DFT results

At the SCAN+rVV10 level, MgPbSnS3(11-20) surface (P3m1) (5.9 Å thick) (remark: doubtful: it includes the strain energy of another functional's geometry) shows a surface energy of 0.61 J/m².
At the HSEsol level, S substituting for Se in Ag3AsSe4 (P-43m) (1 in 16) shows a density of states within about 0.4 eV of the Fermi level of 0.222 states/eV per atom.
At the HSE06 hybrid DFT level, neutral V_As (site 1 of 4) in BeAs2 (P2_1/c) (supercell of 48 atoms, under arsenic-rich conditions) (remark: doubtful: it includes the strain energy of another functional's geometry) shows a formation energy of 3.28 eV.
At the EAM (force field) level, the (100) surface of MoCo8 (I4/mmm) (14.9 Å film) shows a surface energy of 2.11 J/m².
According to DFT (PBEsol), LiSmTe2 (R-3m) has a density of states within about 0.4 eV of the Fermi level of 2.101 states/eV per atom, a spin polarisation near the Fermi level of 86.87 % and a largest spin moment on one atom of 5.292 μB.
At the HSEsol level, Rb2NaNiF6(110) surface (Fm-3m) (11.8 Å thick) (remark: doubtful: the result may owe much to the strain of another method's geometry) shows a calculated band gap of 0.78 eV.
According to HSE12, Ni_Ge (site 1 of 2) in Y8Ge5Te (I-4) (1 of 10 replaced) has a density of states within about 0.4 eV of the Fermi level of 0.434 states/eV per atom.
At the DFT (PBEsol) level, neutral Si_Te (site 1 of 2) in Y4SiSbTe2 (P2/m) (supercell of 32 atoms) shows a density of states within about 0.4 eV of the Fermi level of 0.227 states/eV per atom.